Computed values

formula, method, remark, reaction energy with each species adsorbed separately [eV]
the reaction CHNC(CH3)NC* + O* → CNC(CH3)NC* + OH* on Ru(0001), optB88-vdW//rev-vdW-DF2, not checked against measurements, 0.48